1. ordered In0.75Al0.25As (space group P-43m): r²SCAN V/N 27 Å^3/atom
2. MgPbSi2Sb4 (space group I-4): AM05 (remark: doubtful: it relaxed to a cell whose proportions differ from the given one's by over 8%) N(E) within ~0.2 eV of EF 0.159 states/eV per atom